Computed values

| compound | space group | method | electronic density of states N(E$_{F}$) with SO coupling [per eV per atom] | spin-orbit-corrected cohesive energy E$_{coh}$ [eV/atom] |
|---|---|---|---|---|
| MgPt$_{3}$ | Cmmm | r2SCAN | 0.70 | 4.83 |